At the r2SCAN level, Ti₂P (101̄0) (space group No. 189) (Ti termination above P, Ti and Ti₂P) shows a work function of 3.99 eV.

According to r2SCAN, BaZnSn₂ (010) (space group No. 63) (Ba termination above Sn) has a work function of 1.78 eV.

According to r2SCAN, LaPdAl₄ (001) (space group No. 63) (half a plane of Al termination above Al and LaPdAl) has a work function of 4.02 eV.

According to r2SCAN+rVV10, CdSn₂As₂ (101̄1) (space group No. 166) (Cd termination above Sn) has a work function of 4.11 eV.

At the r2SCAN level, Mg₁₃Al₁₄ (100) (space group No. 229) (Mg₅Al₄ termination above 4 Mg) shows a work function of 3.62 eV.

According to r2SCAN, LaFe₁₂B₆ (112̄0) (space group No. 166) (LaFe₂B₂ termination above 3 Fe) has a work function of 3.46 eV.

At the r2SCAN+rVV10 level, the (100) surface of AgIn3As2Se2 (space group P-4m2) (ending in AgInAsSe over In2AsSe) shows a work function of 5.06 eV.

At the r2SCAN level, the (001) surface of Y3Cu4Ge4 (space group Immm) (ending in half a plane of Y over YGe2) shows a work function of 2.42 eV.

At the r2SCAN level, the (011) surface of WMoNiB2 (space group Imm2) (ending in half a plane of Ni over WB) shows a work function of 4.71 eV.

At the r2SCAN level, Sc₂CoAl₈ (100) (space group No. 123) (5 Al termination above Sc₂CoAl₃) shows a work function of 4.51 eV.

At the r2SCAN level, the (10-10) surface of TiFe6Ge6 (space group P6/mmm) (ending in 2 Ge over 4 Fe) shows a work function of 4.58 eV.

At the r2SCAN level, SmRhIn (101̄0) (space group No. 189) (Sm termination above Rh) shows a work function of 3.11 eV.